DFT results

RPBE gives ordered Zr$_{0.5}$Hf$_{0.5}$Si (P2$_1$/m) an electronic DOS in a window of about ±0.2 eV centered on the Fermi energy of 0.244 states/eV per atom.

DFT (PBEsol) predicts that ordered Hf$_{0.5}$Ti$_{0.5}$N (P$\bar{6}$m2) has a crystallographic density D$_x$ of 10.19 g cm⁻³, an average nearest-neighbour interatomic distance of 2.167 Å, a unit-cell edge length a of 3.028 Å, a unit-cell parameter c of 5.221 Å and an average nearest-neighbor distance at the 6-coordinate Ti site of 2.153 Å.

DFT (PBEsol) predicts that L10 NiPt has a magnetization M of 0.56 μB per atom. Measurements on NiPt (disordered, Fm-3m) find a saturation moment per atom of 0.25 μB (disordered, vibrating sample magnetometer).

r2SCAN meta-GGA gives LiPd$_2$Si (Fm$\bar{3}$m) a bulk modulus of 152 GPa.

rev-vdW-DF2 gives Sr$_2$BiTaO$_6$ (Pmm2) a heat of formation of -2.61 eV per atom.

DFT (PBE) predicts that In2GaAsSb2 (P3m1) has a VRH shear modulus G of 23.21 GPa, a Young's modulus E in the Hill approximation of 58.84 GPa, a C$_{11}$ of 75.99 GPa, a C$_{12}$ of 27.23 GPa, a C$_{13}$ of 22.23 GPa and a C$_{33}$ of 84.90 GPa.

DFT-LDA gives CuGaO$_2$ (I4mm) (at 4 GPa) a computed VBM–CBM gap of 0.00 eV. As measured, CuGaO2 (phase not stated) at ambient pressure has an optical gap of 3.6 eV (direct absorption edge, at F and L points).

BLYP gives Pb$_2$TiSnO$_6$ (Fm$\bar{3}$m) (under uniaxial strain of +2% in the [110] direction) a strain-induced change in total energy of 1.742 meV atom⁻¹ and a σ (uniaxial, tension positive) of 2.321 GPa.

DFT (PBE) predicts that a sheet of In3Ga3S2Se4 has a valence band maximum below the vacuum level of 5.90 eV.

DFT (PBE) gives GeHfO$_3$ (Amm2) (at 9 GPa) a unit-cell edge length a of 3.955 Å, a unit-cell edge length b of 5.752 Å, a unit-cell parameter c of 5.889 Å, a crystallographic density D$_x$ of 7.415 g cm⁻³, an average nearest-neighbour interatomic distance of 1.954 Å and a shortest O nearest-neighbour distance of 1.913 Å.

PET-OMAD-S (machine-learned potential) gives PbCdS2O6 (Pm) (+1.5% biaxial strain in the (001) plane) a strain-induced change in total energy of 1.490 meV atom⁻¹ and an average in-plane normal stress (+ tensile, − compressive) of 1.107 GPa.

rev-vdW-DF2 gives ZrSSe (P$\bar{3}$m1) (at 2 GPa) an average volume per atom of 22.5 Å3/atom.